First-principles data

A N interstitial in monoclinic N$_{2}$O$_{3}$Zr$_{3}$ (Cm) was studied in DFT-HSE06 (remark: further charges may be stable), where its (+/3+) transition level above the valence band equals 1.34 eV, its (+/3+) transition level below the conduction band equals 2.54 eV, its (0/+) donor level above the valence band equals 1.41 eV, its (0/+) donor level below the conduction band equals 2.47 eV, its (-/0) acceptor level above the valence band equals 1.84 eV and its (-/0) acceptor level below the conduction band equals 2.04 eV.

Within DD-RSH-CAM, a Mg-on-Zn antisite in tetragonal HgMgS$_{4}$Zn$_{2}$ (I-42m) (remark: further charges may be stable) is found to have a (0/2+) transition level above the valence band of 0.11 eV and a (0/2+) transition level below the conduction band of 3.19 eV.